Calculations on a vacancy of O in Cu2O (Pn-3m) (in its lowest form at each charge) with HSE (remark: not checked against measurements) yield a formation energy change ΔE_form of the defect in charge state 0 for a -1.5% hydrostatic change in cell volume of -201 meV, a formation energy change ΔE_form of the defect in charge state 0 for a +1.5% hydrostatic change in cell volume of 186 meV, a change in defect formation energy at -2% biaxial strain in the (001) plane for charge state 0 of -76 meV, a change in defect formation energy at +2% biaxial strain in the (001) plane for charge state 0 of 72 meV, a ΔE^f (q = 0, σ ∥ [110], ε = -1%) of -11 meV and a ΔE^f (q = 0, σ ∥ [110], ε = +1%) of 13 meV.
With r²SCAN+rVV10, we obtain for the reaction Ga* + F* + CH3SH(g) → Ga(SCH3)* + HF(g) at a top Ga atom (originally bonded to 3 F and 2 O) on F-terminated β-Ga2O3(010) (11.6 F/nm²) (1.37 nm² supercell) (remark: not checked against measurements; the surface is metastable, as it has a lower form) a ΔE of ligand uptake of -0.89 eV.
With DD-RSH-CAM, we obtain for Ni substituting for Y (Ni_Y) in YAl3N4 (Cm) (alloy with an ordered atomic arrangement) a nearest-neighbour Ni–N distance, charge state +4 of 1.81 Å, a Ni displacement from the ideal lattice site, charge state +4 of 0.64 Å, a nearest-neighbour Ni–N distance, charge state +3 of 1.84 Å, a Ni displacement from the ideal lattice site, charge state +3 of 0.65 Å, a nearest-neighbour Ni–N distance, charge state +1 of 1.90 Å and a Ni displacement from the ideal lattice site, charge state +1 of 0.15 Å.
With rev-vdW-DF2, we obtain for 2-atom Co cluster on clean Si(100), p(2×2) asymmetric-dimer reconstruction (unreacted with the surface) (remark: the same calculation in r2SCAN+rVV10 missed its lab check; an atom lies within the surface; the flat form isn't level) an energy of the heaped or upright form less the flat-lying form of 0.52 eV.
With transition-state theory on rev-vdW-DF2//r²SCAN+rVV10, we obtain for the reaction [C5H7O2]* + Ru(tmm)(CO)3 → [C5H7O2]Ru(tmm)(CO)2* + CO (Ru(tmm)(CO)3 = tricarbonyl(trimethylenemethane)ruthenium) at a full inhibitor layer of acetylacetone (enol) (bound by Hacac → C5H7O2* + ½ H2; 2.7 per nm²) on clean tungsten (110) surface (1.48 nm² surface unit cell, gas-phase pressure of 10 Pa) (remark: not checked against measurements; a higher saddle may lie on the way; from a constrained structure, not a true saddle; the top may be a constrained point on the way into the layer; with estimated vibrations) an Arrhenius activation energy at 250 °C, relative to the adsorbed state of 2.56 eV, a base-10 logarithm of the unimolecular rate constant from the adsorbed state in s⁻¹ at 250 °C of -14.8, a lg(k_rev/s⁻¹), T = 250 °C of -2.0 and a log10 of the reaction probability at 250 °C of -29.6.
Calculations on a C atom (in C12H15Ru; bonded to H and 2 C; one of 3 alike) of reacted (benzene)(1,3-cyclohexadiene)ruthenium (turned into C12H15Ru (with H from the slab, on Si)) on Si0.5Ge0.5(100)-2×1 with 1 ML of H (one on every dimer atom) (adsorbate coverage of 0.82 per nm²) with r²SCAN on r²SCAN+rVV10 geometries (remark: one random arrangement of the alloy; other products may be lower) yield a Bader effective charge of carbon in the ground state of -0.10 e and an initial-state ΔBE(C 1s) range across like atoms (max − min) of 0.42 eV.
With HSE06-D3(BJ)//r²SCAN+rVV10, we obtain for the reaction HfI2* + F* + HI(g) → HfI3* + HF(g) at a top Hf atom (originally bonded to 5 F and 1 O) on amorphous HfO2 surface with an F coverage of 6.7 nm⁻² (1.19 nm² supercell) (remark: not checked against measurements; a state may be metastable; one patch of a glass that a learned potential made; the surface is metastable, as it has a lower form) a ΔE of ligand uptake of 0.17 eV.
With r²SCAN-D4/SMD//B3LYP-D4, we obtain for the reaction in which H2O2 in water oxidizes the gallium–arsenic bond of the GaAs model cluster GaCl2(H2O)-AsH2 (1 M etchant, +3 explicit H2O, multi-step oxidation) (remark: this method missed its lab check; includes the metal's uptake of water; the metal may hold too few waters) a Gibbs free energy of the reactant complex relative to the separated reactants at 25 °C of 4.6 kJ/mol, a Gibbs energy of the first transition state relative to the separated reactants (As-O forms, O-O breaks and 3 H transfers, 25 °C) of 43.2 kJ/mol, a Gibbs energy of the intermediate relative to the separated reactants (with the bond whole and no new group other than water on the metal after the oxidant has split, 25 °C) of -277.4 kJ/mol and a Gibbs energy ΔG of the post-reactive complex relative to the reactants at infinite separation (25 °C) of -311.1 kJ/mol.
With r²SCAN+rVV10, we obtain for Ru on W's site in 2H-WS2 (P63/mmc) (remark: the spin is unsure) a no. of unpaired e⁻ (charge +1) of 1, a no. of unpaired e⁻ (charge 0) of 0.0 and a Ru site-projected magnetic moment inside the PAW augmentation sphere, defect charge +1 of 0.30 Bohr magnetons.
With ωB97M-V//ωB97X-D3(BJ), we obtain for the gas-phase abstraction Ni(EtCp)2 + OH → Ni(cyclo[C(CHCH3)CHCHCHCH])(EtCp) + H2O (remark: this method missed its lab check on activation energies) a 298 K activation enthalpy for the doublet channel measured from the separated-reactant asymptote of -10.0 kJ/mol.
Calculations on wz-Al0.67Sc0.33N with a cation-site Y concentration of 8.33% ((0001) film, -2% biaxial strain, one Al28Sc16Y4N48 SQS, lowest-barrier unconstrained switching path found, 48 f.u.) with HSE06 on r²SCAN+rVV10 geometries yield a theoretical band-gap energy (at the transition state) of 4.07 eV.
Calculations on the reaction CH2CHCH2* + O* → CH2CHCH* + OH* on Ru(0001) with RPBE//rev-vdW-DF2 yield an activation energy Ea (reference: reactants adsorbed separately) of 1.48 eV.
Calculations on C interstitial migration in zinc(II) oxide (path: the lowest for long-range travel within one plane, charge +4) with HSE (remark: not checked against measurements) yield an activation energy for migration of 1.64 eV.
With r²SCAN+rVV10//rev-vdW-DF2, we obtain for BH2(ads) on O-precovered Mo(110) with an O areal density of 10.7 × 10^14 cm⁻² (supercell area of 1.12 nm²) (remark: the same calculation in rev-vdW-DF2 missed its lab check on clean surfaces; the layer rearranges into a higher form than its reference, and a lower one may exist; the layer has a lower arrangement that the search missed) a formation energy w.r.t. BH3(g) + H2(g) of -2.05 eV and an E_ads − E_ads(clean surface), positive if weaker of 0.61 eV.
With CCSD(T)//ωB97X-D3(BJ), we obtain for the gas-phase ligand exchange Ni(CH2CHCH2)Cp + AlCl3 → Ni(CH2CHCH2)Cl + AlCpCl2 (remark: not checked against measurements; a large T1 diagnostic) an enthalpy of reaction at 298 K of 130.6 kJ/mol.
Calculations on an isolated slab with 6 metal-atom layers built from bulk P42/nmc ZrO2 in the (001) orientation (orientation given in the axes of a 3.6 × 3.6 × 5.2 Å cell, both faces clean) with HSE06 on r²SCAN+rVV10 geometries (remark: this method missed its lab check; the k-mesh can miss a band edge) yield an ionisation potential from the bulk valence band maximum averaged over the two faces of 8.86 eV.
With r²SCAN, we obtain for a Cl interstitial (Cl_i) in tantalum monocarbide (Fm-3m) (Cl on the C site with the host atom pushed off it, p(HCl) = p(H2) = 1 bar, assuming no compound formation) (remark: not checked against measurements; the small cell strains the interstitial, raising its energy) a log10 of the chlorine solubility (atoms per host atom) at 100 °C of -127.3, a log10 of the chlorine solubility (atoms per host atom) at 400 °C of -72.6 and a log10 of the chlorine solubility (atoms per host atom) at 800 °C of -47.1.
Calculations on the reaction [Pb(NO3)(H2O)4]⁺(aq) ⇌ [Pb(NO3)(OH)(H2O)3](aq) + H⁺(aq) (ligand, in any protonation state: nitrate) with r²SCAN-D4/SMD//B3LYP-D4 with 12 explicit outer waters (remark: the same calculation in ωB97M-V/SMD missed its lab check; the method's mean absolute error on like measurements is 2.6 log units) yield an acidity constant pK_a at 25 °C of 3.2.
With r²SCAN + a Boltzmann size-effect model, we obtain for SrAg5 (P6/mmm) ((0001) single crystal, transport along [11-20], fully diffuse surface scattering (p = 0)) (remark: not checked against measurements; its bulk resistivity comes from a calculation that missed its lab check) a thin-film resistivity at 295 K and 5 nm thickness of 21.8 μΩ cm, a thin-film resistivity at 295 K and 10 nm thickness of 16.5 μΩ cm and a thin-film resistivity at 295 K and 20 nm thickness of 13.4 μΩ cm.
Calculations on the band of the bend of OH bonded to Si (mixed with the motion of the slab's own bonds; Si-O stretch of OH bonded to Si; one mode per cell) on amorphous SiO2 with 2.1 OSiMe3 and 2.1 OH per nm² (1.5 nm² cell) with GGA-PBEsol (remark: not checked against measurements; one small patch, and a learned potential made the glass; rough, from few k-points) yield an IR band intensity per simulation cell (sum over both field directions parallel to the surface) of 290 km/mol.
Calculations on an O vacancy holding two H in amorphous Ga-Zn oxide (Ga:Zn = 1:2) with DD-PBE0 (remark: a learned potential made the glass; not checked against measurements) yield a reaction energy per H for filling the vacancy with H from H2(g), standard deviation over sites (q = 0 empty, q = 0 filled, EF at CBM) of 0.25 eV and a reaction energy per H for filling the vacancy with H from H2(g), standard deviation over sites (q = +2 empty, q = 0 filled, EF at CBM) of 0.34 eV.
With PBE0-D3(BJ)//ωB97X-D3(BJ), we obtain for the gas-phase ion-pair formation e⁻ + SH(OiPr) → SH⁻ + OiPr⁺ (rearranged) + e⁻ (remark: not checked against measurements) a thermodynamic energy threshold E_thr at 0 K of 5.95 eV.
Calculations on P substituting for Ga (P_Ga) in gallium(III) nitride (charge +2, C3v symmetry, local vibrational mode: the highest of 5, 2-fold degenerate) with r²SCAN yield a proportion of the vibrational mode's kinetic energy carried by an N neighbour 1.69 Å away from the P of the defect (greater share of 2 such neighbours) of 0.31, a proportion of the vibrational mode's kinetic energy carried by an N neighbour 1.69 Å away from the P of the defect (lesser share of 2 such neighbours) of 0.31, a fractional contribution of the defect's phosphorus atom to the kinetic energy of the mode of 0.20 and a fractional contribution to the kinetic energy of the mode from one nitrogen atom located 1.70 Å from the defect phosphorus of 0.02.
Calculations on gas-phase negative ion formation via e⁻ + CFClI2 → CFClI + I⁻ with B2GP-PLYP-D3(BJ)//ωB97X-D3(BJ) (remark: not checked against measurements) yield a thermodynamic energy threshold E_thr at 0 K of -1.10 eV.